GaBN2 (11-20) surface [P3m1, trigonal], d_slab = 4.3 Å
functional: PBEsol
IP: 5.24 eV

Ag12In3Au [Fmm2, orthorhombic]
functional: MACE-MPA-0 (machine-learned potential)
bulk modulus K: 73 GPa

Li2PdBr6 [P-31m, trigonal]
functional: SevenNet-l3i5+D3(BJ) (machine-learned potential)
remark: without LO-TO splitting
highest phonon wavenumber at q = 0 (without LO–TO splitting): 276 cm⁻¹

Mg2CdZnSe4 (010) surface [Cm, monoclinic], d_slab = 10.4 Å
functional: HSE06
avg. NN distance rNN: 2.501 Å
slab thickness d between the centres of the outermost atoms: 8.971 Å
shortest interatomic distance d_min: 2.379 Å

LaCoAl (100) surface [P2_1/c, monoclinic], d_slab = 9.4 Å
functional: SCAN+rVV10
remark: doubtful: it includes the strain energy of another functional's geometry
surface energy σ: 1.11 J/m²

Y10Ga3As3 [P-62m, hexagonal], neutral Ga-on-Y antisite (8-fold site), 32 atoms per supercell, pure elements as reference
functional: r2SCAN
defect formation energy: 0.88 eV

MgPdCuO4 [Imma], Zn substituting for Cu, 1 in 4
functional: r2SCAN+D3(BJ)
total spin moment per cell: 3 μ_B
largest atomic spin magnetic moment: 0.683 μ_B

monoclinic ZrO2 [P2_1/c, monoclinic], Ga replacing Zr, on 1 of 8 sublattice sites
functional: MACE-MPA-0 (machine-learned potential)
substitution energy: 6.65 eV

Ti5Si [R32, rhombohedral]
functional: r2SCAN
DOS within ~0.2 eV of EF: 0.797 states/eV per atom

MgTaIr2 (110) surface [P4/mmm, tetragonal], d_slab = 8.5 Å
functional: LDA
remark: doubtful: it includes the strain energy of another functional's geometry
surface energy σ: 2.74 J/m²

NbCr6Ge6 [P6/mmm, hexagonal]
functional: LDA
theoretical band gap Eg: 0.00 eV

Mo4S2Te3Se3 [Pm, monoclinic]
functional: rev-vdW-DF2
remark: doubtful: it includes the strain energy of another functional's geometry
excess enthalpy over a mechanical mixture of Pmn21 Mo2STe3 and Pmn21 Mo2SSe3: 16.17 meV/atom

MnPdAl2 (110) surface [P4/mmm, tetragonal], d_slab = 4.0 Å
functional: r2SCAN
remark: doubtful: it includes the strain energy of another functional's geometry
surface energy σ: 1.49 J/m²

NbVMo8Si6 [C2, monoclinic], neutral Si vacancy (next to 8 Mo, 1 Nb and 1 V), 32 atoms per supercell, pure elements as reference
functional: r2SCAN+SOC
remark: doubtful: it includes the strain energy of another functional's geometry
defect formation energy: 3.31 eV

monoclinic GeO2 (001) surface, d_slab = 7.0 Å
functional: r2SCAN
theoretical direct band gap: 2.889 eV
measured: bulk GeO2 (rutile, P42/mnm): band gap 4.68 eV

HfNb2Sb (001) surface [Cmcm, orthorhombic], d_slab = 3.6 Å
functional: r2SCAN
surface energy σ: 1.92 J/m²